According to DFT (PBEsol), LiPd2Al (space group I4/mmm) has an electrical resistivity of a square nanowire 8 nm wide at 300 K of 10.2 uOhm cm.
According to DFT (PBEsol), LaCuAl3 (space group I4mm) has an electrical resistivity of a square nanowire 8 nm wide at 300 K of 39.9 uOhm cm.
At the DFT (PBEsol) level, KAlSn (space group P4/nmm) shows an electrical resistivity of a square nanowire 8 nm wide at 300 K of 54.3 uOhm cm.
At the DFT (PBEsol) level, BaZn2GeSi (space group I4mm) shows an electrical resistivity of a square nanowire 8 nm wide at 300 K of 58.8 uOhm cm.
According to DFT (PBEsol), half-Heusler MgPdSb (space group F-43m) has an electrical resistivity of a square nanowire 8 nm wide at 300 K of 21.0 uOhm cm.
At the DFT (PBEsol) level, Os2Au3GaAl2 (space group P4/mmm) shows an electrical resistivity of a square nanowire 8 nm wide at 300 K of 16.6 uOhm cm.
At the DFT (PBEsol) level, La2MgSi2Te2 (space group P-3m1) shows an electrical resistivity of a square nanowire 8 nm wide at 300 K of 37.1 uOhm cm.
According to DFT (PBEsol), TiSiS (space group P4/nmm) has an electrical resistivity of a square nanowire 8 nm wide at 300 K of 48.8 uOhm cm.
At the DFT (PBEsol) level, Y2CuSi3 (space group P-6m2) shows an electrical resistivity of a square nanowire 8 nm wide at 300 K of 27.4 uOhm cm.
At the DFT (PBEsol) level, Sr2Hg2I (space group P63/mmc) shows an electrical resistivity of a square nanowire 8 nm wide at 300 K of 50.0 uOhm cm.
According to DFT (PBEsol), LiPt (space group P-6m2) has an electrical resistivity of a square nanowire 8 nm wide at 300 K of 7.8 uOhm cm.
According to DFT (PBEsol), KIrAs (space group P4/nmm) has an electrical resistivity of a square nanowire 8 nm wide at 300 K of 58.6 uOhm cm.
According to DFT (PBEsol), Zr2CCl2 (space group P-3m1) has an electrical resistivity of a square nanowire 8 nm wide at 300 K of 52.7 uOhm cm.
At the DFT (PBEsol) level, LuScRuPt (space group F-43m) shows an electrical resistivity of a square nanowire 8 nm wide at 300 K of 19.9 uOhm cm.
At the DFT (PBEsol) level, YZnSi (space group P-6m2) shows an electrical resistivity of a square nanowire 8 nm wide at 300 K of 31.1 uOhm cm.
At the DFT (PBEsol) level, Zr4C3O (space group Pm-3m) shows an electrical resistivity of a square nanowire 8 nm wide at 300 K of 32.6 uOhm cm.
According to DFT (PBEsol), YbGa (space group Pm-3m) has an electrical resistivity of a square nanowire 8 nm wide at 300 K of 28.0 uOhm cm.
At the DFT (PBEsol) level, Ti2W3Ni (space group P4/mmm) shows an electrical resistivity of a square nanowire 8 nm wide at 300 K of 29.3 uOhm cm.
According to DFT (PBEsol), Y2ZnSi3 (space group P-6m2) has an electrical resistivity of a square nanowire 8 nm wide at 300 K of 38.4 uOhm cm.
At the DFT (PBEsol) level, RhZr2N2 (space group I4/mmm) shows an electrical resistivity of a square nanowire 8 nm wide at 300 K of 16.5 uOhm cm.
At the DFT (PBEsol) level, ZrNiPt2 (space group I4/mmm) shows an electrical resistivity of a square nanowire 8 nm wide at 300 K of 29.8 uOhm cm.
At the DFT (PBEsol) level, ε-hafnium dihydride shows an electrical resistivity of a square nanowire 8 nm wide at 300 K of 32.0 uOhm cm.
At the DFT (PBEsol) level, LiYSb2 (space group P4/nmm) shows an electrical resistivity of a square nanowire 8 nm wide at 300 K of 46.9 uOhm cm.
At the DFT (PBEsol) level, NaPd2 (space group Fd-3m) shows an electrical resistivity of a square nanowire 8 nm wide at 300 K of 25.8 uOhm cm.
At the DFT (PBEsol) level, BaIn4 (space group I4/mmm) shows an electrical resistivity of a square nanowire 8 nm wide at 300 K of 54.7 uOhm cm.
At the DFT (PBEsol) level, ThPt2 (space group I4/mmm) shows an electrical resistivity of a square nanowire 8 nm wide at 300 K of 18.5 uOhm cm.
At the DFT (PBEsol) level, HfTiN (space group Cmmm) shows an electrical resistivity of a square nanowire 8 nm wide at 300 K of 20.7 uOhm cm.
According to DFT (PBEsol), L12 HfAl3 (space group Pm-3m) has an electrical resistivity of a square nanowire 8 nm wide at 300 K of 18.2 uOhm cm.
According to DFT (PBEsol), LuCuSn (space group P63mc) has an electrical resistivity of a square nanowire 8 nm wide at 300 K of 46.7 uOhm cm.
At the DFT (PBEsol) level, PbTaS2 (space group P63/mmc) shows an electrical resistivity of a square nanowire 8 nm wide at 300 K of 24.1 uOhm cm.
According to DFT (PBEsol), L10 titanium aluminide has an electrical resistivity of a square nanowire 8 nm wide at 300 K of 24.3 uOhm cm.
At the DFT (PBEsol) level, BaCo2Al9 (space group P6/mmm) shows an electrical resistivity of a square nanowire 8 nm wide at 300 K of 26.6 uOhm cm.